| compound | symmetry | method | electron band mass [mₑ] |
|---|---|---|---|
| Ba4ZnO5 | I4 | GGA-PBEsol | 0.39 |
| B4PAs2Sb | R3m | r²SCAN | 0.30 |
| CsKTa2O6 | Fm-3m | GGA-PBEsol | 0.39 |
| MgCd2Zn2Te5 | R3m | r²SCAN | 0.12 |